When β-silicon nitride (+0.8% uniaxial strain along [0001]) is calculated with DFT-PBE, the lattice constant a is 7.650 angstrom, the c-axis lattice parameter is 2.949 angstrom, the mass density is 3.118 g cm⁻³, the nearest-neighbor distance averaged over all atoms is 1.744 angstrom, the smallest first-neighbour distance of silicon is 1.742 angstrom and the longest Si–X distance (X = first-shell neighbor) is 1.754 angstrom. Experimentally, unstrained Si3N4 (β (hP14), P63/m) has a = 7.608, c = 2.911 Å. Experimentally, unstrained Si3N4 (β, P63/m) has a density of 3.1 g/cm³ (ceramic, hot-pressed).